Compound  Space group  System  Theory  Remark  Result
Pb2CdO2Br2  C2/m  (010) surface  r2SCAN meta-GGA  on (010)  r2SCAN activation energy for NH₃ dissociation from the gas phase 0.00 eV
orthorhombic NiSi₂P₃  Imm2  (010) surface plane  r2SCAN meta-GGA  on (010), with the saddle 0.36 eV below the gas  r2SCAN activation energy for NH₃ dissociation from the gas phase 0.00 eV
tetragonal HfNi₂ intermetallic  I4/mmm  (110) surface plane  r2SCAN meta-GGA  on (110), with the saddle 0.45 eV below the gas  r2SCAN activation energy for NH₃ dissociation from the gas phase 0.00 eV
orthorhombic Ni₄B₃  -  (101) surface plane  r2SCAN meta-GGA  on the second side of (101), with the saddle 0.07 eV below the gas  r2SCAN activation energy for NH₃ dissociation from the gas phase 0.00 eV
orthorhombic indium aluminum bismuth arsenide (InAlBiAs)  I2₁2₁2₁  (012) surface plane  r2SCAN meta-GGA  on (012), with the saddle 0.31 eV below the gas  r2SCAN activation energy for NH₃ dissociation from the gas phase 0.00 eV
trigonal titanium niobium indium nitride (Ti₃NbIn₂N₂)  P3m1  (10-10) surface plane  r2SCAN meta-GGA  on the first side of (10−10)  r2SCAN activation energy for NH₃ dissociation from the gas phase 0.00 eV
cubic yttrium indium oxide (Y₃InO)  Pm-3m  (100) surface plane  r2SCAN meta-GGA  on the Y2O side of (100), with the saddle 0.33 eV below the gas  r2SCAN activation energy for NH₃ dissociation from the gas phase 0.00 eV
CoP  Pnma  (010) surface  r2SCAN meta-GGA  on (010), nearest to P  r2SCAN activation energy for NH₃ dissociation from the gas phase 0.13 eV; r2SCAN E_act for NH₃_ads dissociation 0.92 eV; r2SCAN transition-state energy for NH₃ dissociation 0.13 eV; r2SCAN dissociative adsorption energy of NH₃ (adjacent fragments) -0.55 eV
trigonal titanium nitride (Ti₃N₂)  P-3m1  (0001) surface plane  r2SCAN meta-GGA  on (0001), with the saddle 0.58 eV below the gas  r2SCAN activation energy for NH₃ dissociation from the gas phase 0.00 eV
trigonal calcium tin oxide (Ca₉Sn₃O₂)  P-3m1  (0001) surface plane  r2SCAN meta-GGA  on (0001), with the saddle 0.40 eV below the gas  r2SCAN activation energy for NH₃ dissociation from the gas phase 0.00 eV
trigonal magnesium vanadium oxide (Mg₂VO₃)  P-3m1  (10-12) surface plane  r2SCAN meta-GGA  on (10−12), next to V  r2SCAN activation energy for NH₃ dissociation from the gas phase 0.24 eV; r2SCAN E_act for NH₃_ads dissociation 1.10 eV; r2SCAN transition-state energy for NH₃ dissociation 0.24 eV; r2SCAN dissociative adsorption energy of NH₃ (adjacent fragments) -1.00 eV
hexagonal C40 titanium disilicide  -  (11-21) surface plane  r2SCAN meta-GGA  on (11−21), with the saddle 0.16 eV below the gas  r2SCAN activation energy for NH₃ dissociation from the gas phase 0.00 eV
hexagonal gold gallium oxide (AuGaO₂)  P6₃/mmc  (10-10) surface plane  r2SCAN meta-GGA  on (10−10), with the saddle 0.17 eV below the gas  r2SCAN activation energy for NH₃ dissociation from the gas phase 0.00 eV
monoclinic magnesium aluminum silicide (Mg₁₇Al₁₁Si)  Cm  (001) surface plane  r2SCAN meta-GGA  on the second side of (001), next to Mg  r2SCAN activation energy for NH₃ dissociation from the gas phase 0.39 eV; r2SCAN E_act for NH₃_ads dissociation 1.30 eV; r2SCAN transition-state energy for NH₃ dissociation 0.388 eV; r2SCAN dissociative adsorption energy of NH₃ (adjacent fragments) -1.38 eV
orthorhombic Hf₂Cu₂Ga₃ intermetallic  Cmcm  (112) surface plane  r2SCAN meta-GGA  on (112), with the saddle 0.40 eV below the gas  r2SCAN activation energy for NH₃ dissociation from the gas phase 0.00 eV
tetragonal scandium oxide (Sc₂₀O₁₉)  I4/m  (120) surface plane  r2SCAN meta-GGA  on (120), with the saddle 0.41 eV below the gas  r2SCAN activation energy for NH₃ dissociation from the gas phase 0.00 eV